First-principles data

K2MoCl3Br3 in R3m (-2.25% uniaxial strain along [0001], other dimensions held) was studied in PBE, where its density of electronic states g(E) within roughly 0.2 eV on either side of the Fermi level equals 0.601 states/eV per atom, its spin polarisation in the vicinity of the Fermi level equals 100 %, its largest atomic spin magnetic moment equals 1.629 μB, its energy relative to the unstrained structure equals 1.717 meV per atom and its uniaxial stress (+ tensile, − compressive) equals -0.558 GPa.